DFT results

G0W0@r2SCAN (with r2SCAN's spin-orbit coupling added) run on 2H-MoTe2 in P63/mmc finished: computed least direct gap by G0W0 with spin-orbit coupling = 1.20 eV, computed excess of the least direct gap over the band gap by G0W0 with spin-orbit coupling = 0.13 eV
strained cells' levels (r2SCAN, without spin-orbit coupling) run on Ag3Cu8AuO6 in C2/m finished: electrons' deformation potential = 4.6 eV
HSE06 run on FeB4 in P42/nmc finished: computed least direct gap = 2.58 eV
r2SCAN+rVV10 run on TlGeTe2 in I4/mcm finished: bulk modulus = 30 GPa
HSE06 run on TlAgZn2As2S6 in I222 finished: computed least direct gap = 2.52 eV
PBEsol, with HSE06's band energies run on CdZnSe2 in P3m1, carriers: electrons finished: electron mobility from full matrix elements, along the best axis = 860 cm²/(V s), electron mobility in the basal plane, where the crystal is tetragonal, trigonal or hexagonal = 840 cm²/(V s), electron mobility along c, where the crystal is tetragonal, trigonal or hexagonal = 860 cm²/(V s), weighted electron mobility, the mobility times the density-of-states mass to the power 3/2 = 38 cm²/(V s), momentum relaxation time of electrons = 64 fs, size of the Seebeck coefficient with 10¹⁸ electrons per cm³, by that model = 210 μV/K
HSEsol run on Sn2O3 in R-3 finished: computed least direct gap = 3.45 eV, computed band gap with spin-orbit coupling = 3.37 eV, density = 5.51 g/cm³, energy above competing phases = 77 meV/atom
r2SCAN+rVV10 run on ScBr3 in R-3c finished: computed least direct gap = 2.77 eV [experiment: ScBr3 (R-3): optical gap = 3.5 eV (p to d band edge, approximate, optical absorption)]
HSE06+D3 run on MgGe4Se2 in R-3m finished: formation energy = -0.49 eV per atom
r²SCAN run on Ac3Sb2S2 in I213 finished: volume = 30.9 Å³ per atom
Boltzmann equation in r2SCAN+U, with Rh's mass set to 204 run on RhVO4 in Cmcm, temperature: 300, grain: 50, mass of: Rh, mass: 204.0 finished: mean lattice thermal conductivity at 300 K by the Boltzmann equation in r2SCAN+U, with one element's mass changed = 35.32 W/(m K), lattice thermal conductivity in its best direction at 300 K by the Boltzmann equation in r2SCAN+U, with one element's mass changed = 47.56 W/(m K), lattice thermal conductivity in its worst direction at 300 K by the Boltzmann equation in r2SCAN+U, with one element's mass changed = 28.86 W/(m K), ratio of the best direction's lattice thermal conductivity to the worst's at 300 K by the Boltzmann equation in r2SCAN+U, with one element's mass changed = 1.65, mean lattice thermal conductivity with one isotope of each element at 300 K by the Boltzmann equation in r2SCAN+U, with one element's mass changed = 35.34 W/(m K), mean width of the phonons, as a share of their frequency, at 300 K by the Boltzmann equation in r2SCAN+U, with one element's mass changed = 0.70 %
MPB, on r2SCAN with the gap of HSE06 run on CaThNb2O8 in C2 finished: shortest wavelength at which a waveguide's dispersion is anomalous = 580 nm
r²SCAN run on KAsP2O7 in P21/c finished: bulk modulus = 20 GPa
r2SCANh run on Ca3HgTi4O12 in P42212 finished: electronic permittivity = 5.36, lowest optical vibration at Γ = 63 cm⁻¹, highest vibration at Γ, with the longitudinal shift = 843 cm⁻¹
r²SCAN run on CdMn5Al4As4Se6 in R3m finished: free path beyond which half of the heat is carried at 300 K by the Boltzmann equation in r2SCAN = 56.0 nm, share of the heat-carrying phonons' scattering that is by four-phonon collisions at 300 K by the Boltzmann equation in r2SCAN = 21.0 %
r²SCAN run on SrInSn4 in Immm, (103) facet finished: surface energy = 0.40 J/m²
r²SCAN run on La2PdO4 in Cmce finished: density = 7.05 g/cm³, cohesive energy = 6.17 eV/atom [experiment: La2PdO4 (I4/mmm): density = 7.177 g/cm³ (powder, X-ray)]
r2SCAN+U run on SmMoO3 in Cmcm (remark: 4f moments left out) finished: largest atomic moment = 1.66 μB, magnetisation = 0.00 T, lead of parallel spins over the best other order = -89 meV per magnetic atom
isotropic Eliashberg theory in r2SCAN run on CaF2-type NiSi2, spin-orbit: if heavy finished: superconducting temperature by isotropic Eliashberg theory in r2SCAN, with any correction for spin-orbit coupling = 0.0 K
r2SCAN+U run on Pb3Cu8ZnO8 in C2 finished: formation energy = -0.87 eV per atom
HSE06 run on K3NaBe2F8 in P-3m1 finished: computed least direct gap = 9.34 eV
r²SCAN run on CaIrSi in P4/nmm, (001) facet finished: surface energy = 0.51 J/m²
r2SCAN+U run on AlCr6Rh3O24 in R3 finished: bulk modulus = 35 GPa
r²SCAN run on CdZnSb3As in P21/c finished: lattice thermal conductivity along a at 300 K by the Boltzmann equation in r2SCAN = 3.95 W/(m K), lattice thermal conductivity along b at 300 K by the Boltzmann equation in r2SCAN = 4.08 W/(m K), lattice thermal conductivity along c at 300 K by the Boltzmann equation in r2SCAN = 5.14 W/(m K), free path beyond which half of the heat is carried at 300 K by the Boltzmann equation in r2SCAN = 158.1 nm, mean lattice thermal conductivity with one isotope of each element at 300 K by the Boltzmann equation in r2SCAN = 4.38 W/(m K), share of the heat-carrying phonons' scattering that is by four-phonon collisions at 300 K by the Boltzmann equation in r2SCAN = 11.0 %
r²SCAN run on GaAl5 in P63/mmc finished: density = 3.52 g/cm³, energy above competing phases = 31 meV/atom, cohesive energy = 3.44 eV/atom, states at Fermi level = 0.35 per eV per atom
Boltzmann equation in r2SCAN+rVV10 run on CdBe4Te5 in P-4m2, temperature: 300 finished: mean lattice thermal conductivity at 300 K by the Boltzmann equation in r2SCAN = 10.72 W/(m K), lattice thermal conductivity in r2SCAN with dispersion forces at 300 K in the worst direction = 3.88 W/(m K), ratio of the lattice thermal conductivity in r2SCAN with dispersion forces at 300 K in the best direction to that in the worst = 3.6, mean width of the phonons, as a share of their frequency, in r2SCAN with dispersion forces at 300 K = 0.6 %, share of the lattice thermal conductivity that is tunnelling between modes at 300 K by the Boltzmann equation in r2SCAN = 1.39 %
HSE06 run on ZnSn2O5 in Pmn21 finished: volume = 11.9 Å³ per atom
r²SCAN run on Be2Ga3BO8 in R3, (11-20) facet finished: surface energy = 1.21 J/m²
r²SCAN run on Pr3Os4Ge13 in Pm-3n finished: shear modulus = 68 GPa, Young's modulus = 171 GPa
r2SCAN+U run on Ge2WO6 in P42/mnm, temperature: 300 finished: share of the heat-carrying phonons' scattering that is by four-phonon collisions at 300 K by the Boltzmann equation in r2SCAN+U = 2.3 %, free path beyond which half of the heat is carried at 300 K by the Boltzmann equation in r2SCAN+U = 38.3 nm, rise in the lattice thermal conductivity in r2SCAN+U at 300 K with one isotope of each element = 1.9 %
r²SCAN run on CuInSiTe4 in I-4 finished: formation energy = -0.24 eV per atom
r2SCAN+rVV10 run on Sr3Ag8TiNb3O13 in P4/n finished: density = 6.89 g/cm³, energy above competing phases = 80 meV/atom, cohesive energy = 5.56 eV/atom, states at Fermi level = 0.10 per eV per atom